Calculated properties

Zn7Rh [Fm-3m] / DFT-r2SCAN / electron-phonon coupling constant λ: 0.479 / conduction-electron mean free path at 300 K: 7.782 nm
MgTiCu4 [F-43m] / DFT-r2SCAN / electron-phonon coupling constant λ: 0.209 / conduction-electron mean free path at 300 K: 8.212 nm
SrAg5 [F-43m], on the lattice of LaAg5 / DFT-PBEsol / electron-phonon coupling constant λ: 0.268 / conduction-electron mean free path at 300 K: 12.90 nm
TiMoSi [Fmmm], using the ZrMoSi cell parameters / DFT-PBEsol / electron-phonon coupling constant λ: 0.705 / conduction-electron mean free path at 300 K: 1.854 nm